Computed values

Formula	Symmetry	Case	Theory	V/N [Å3/atom]
Hf2Zr2RuRh3	Pm	Amm2 order with 20% unlike pairs	GGA-PBEsol	17.4
H$_5$NCl$_2$	Imm2	-	HSE06+D3	13.9